Calculated properties

According to r²SCAN, trigonal TiNbAlC (space group #164) (+2.4% axial strain in the [0001] direction) has a calculated energy gap of 0.00 eV.
At the GGA-PBEsol level, monoclinic YInN$_2$ (space group #12) (-2% axial strain in the [100] direction) shows a calculated energy gap of 0.62 eV.